With DFT (PBE), we obtain for a 2D form of Mo1 S8 W3 a VBM depth below vacuum of 5.77 eV.
With DFT (PBE), we obtain for a Co1 Ge1 Pt1 Si1(0 0 1) slab (space group P2₁) (slab thickness = 11.0 Å) a density of states N(E) averaged over approximately EF ± 0.2 eV of 0.469 states/eV per atom.
With MACE-MPA-0 (machine-learned potential), we obtain for a mercury-on-aluminum substitution in Al1 B4 Mg1 (space group Immm) (sublattice concentration 1/4) a substitution energy E_sub of 3.43 eV.
With r²SCAN+rVV10, we obtain for a 2D form of Hf1 S4 Sn1 (space group P2/m) (1-layer) a VBM depth below vacuum of 6.92 eV.
With HSE06 hybrid DFT, we obtain for an Ag2 Br1 Cl2 Li1(11-20) slab (space group P3m1) (slab thickness = 5.8 Å) a calculated E_gap of 3.23 eV.
With PBE+D3(BJ), we obtain for In1 K1 Te2 (space group I4/mcm) a formation energy per atom of -0.73 eV/atom.
With DFT (PBE), we obtain for a gold-on-palladium substitution in Ni1 Pd1 Si2 (space group P2₁/m) (sublattice concentration 1/8) an a-axis lattice constant of 5.443 Å, a b lattice parameter of 3.422 Å, a lattice parameter c of 5.936 Å, a mean dopant-site bond length (CN = 10) of 2.688 Å and a relative change in volume per atom of 0.950 %.
With r2SCAN meta-GGA, we obtain for monoclinic Ba₂BiTaO₆ a min. internuclear distance of 1.999 Å.